Calculated properties

Compound & Symmetry & Case & Functional & Remark & Magnetic moment [μB/atom] & expt. \\
\hline
Lu2Ni12P7 & P-6 & - & GGA-PBE & - & 0.00 & - \\
CoO$_7$OsY$_2$ & Imma, No. 74 & - & PBE+U & - & 0.09 & - \\
VSn2S6 & P-3m1 & +3% uniaxial strain along [0001] & LDA (VWN) & - & 0.11 & - \\
Fe$_5$Ni$_3$ & Cmmm, No. 65 & - & GGA-PBE & doubtful & 1.14 & Fe0.625Ni0.375 (alloy): saturation moment per atom 1.914 μB (2 K, mean moment, mainly fcc) \\
F$_5$Fe$_4$O$_3$ & Cmcm, No. 63 & - & PBE+U & - & 0.08 & - \\
TiPd6Ge3Si3 & P3m1 & - & LDA & not the ground state & 0.07 & - \\
F$_4$FeRb & P4/mmm, No. 123 & +2% equibiaxial strain in (001) & r²SCAN & - & 0.00 & - \\
FeNi & R-3m, No. 166 & +1% uniaxial deformation along [0001] & GGA-PBEsol & - & 1.57 & unstrained Fe0.5Ni0.5 (alloy, Fm-3m): saturation moment per atom 1.56 μB (single crystal, 300 K, disordered, volume magnetization) \\
AlMnPt$_2$ & Fm-3m, No. 225 & - & GGA-PBEsol & - & 1.03 & - \\
MnMoO$_6$Sr$_2$ & P4/mmm, No. 123 & - & LDA & - & 0.26 & - \\
O$_6$RuSnSr$_2$ & P4/mmm, No. 123 & - & GGA-PBE & doubtful & 0.15 & - \\
NiO$_6$Pb$_2$W & Fm-3m, No. 225 & -2% uniaxial deformation along [001] & HSE & - & 0.20 & - \\
Gd$_4$InIr & F-43m, No. 216 & - & PBE+U & - & 4.92 & - \\
Mn$_3$O$_4$ & Fdd2, No. 43 & -1.6% uniaxial deformation along [001] & GGA-PBEsol & - & 0.00 & unstrained Mn3O4 (I41/amd): saturation moment per atom 0.267 μB (in a field of 10 kOe) \\
Pd3Co3Si2Ge & Pm & +4.5% shear strain between [001] and [010] & GGA-PBEsol & - & 0.22 & - \\
VWSe5 & Pmn21 & at 2.5 GPa & r²SCAN & - & 0.14 & - \\